When (CH3)2NNH2* decomposition to CH3N(CH2)NH2* + H* over Ir(111) in the presence of coadsorbed ethylcyclopentadienyl (EtCp) at 1.9 nm⁻² (surface cell area 1.61 nm²) is calculated with rev-vdW-DF2, the breaking C-H bond distance at the TS is 1.50 angstrom, the transition-state imaginary-mode wavenumber with immobile slab atoms, sign dropped is 830 cm^-1, the total net Bader charge of the adsorbed species in the TS geometry is 0.22 e and the zero-point energy correction to the forward activation energy is -0.14 eV.
We ran rev-vdW-DF2 on CH3CH(CH2)NCHCH* dissociation to CH3CH(CH)NCHCH* and H* on NiSi(010) with mixed Ni/Si termination (indexed with b < a < c) and found that its breaking C-H bond distance at the TS is 1.65 angstrom, its transition-state imaginary-mode wavenumber with immobile slab atoms, sign dropped is 780 cm^-1, its total net Bader charge of the adsorbed species in the TS geometry is -2.13 e and its zero-point energy correction to the forward activation energy is -0.16 eV.
When the reaction (Cp)* → cyclo[CCHCHCHCH]* + H* on Si/Ti-terminated C54-TiSi2(131) (axes a < b < c) is calculated with rev-vdW-DF2, the breaking C-H bond distance at the TS is 1.67 angstrom, the transition-state imaginary-mode wavenumber with immobile slab atoms, sign dropped is 940 cm^-1, the total net Bader charge of the adsorbed species in the TS geometry is -1.06 e and the zero-point energy correction to the forward activation energy is -0.18 eV.
When the transfer of one hydrogen atom from CH3CH(CH3)OH* to the surface, leaving CH3CH(CH2)OH*, on Ru(0001) initially covered with 1.9 Cp rings/nm² (surface cell area 1.59 nm²) is calculated with rev-vdW-DF2, the breaking C-H bond distance at the TS is 1.49 angstrom, the transition-state imaginary-mode wavenumber with immobile slab atoms, sign dropped is 971 cm^-1, the total net Bader charge of the adsorbed species in the TS geometry is -0.19 e and the zero-point energy correction to the forward activation energy is -0.15 eV.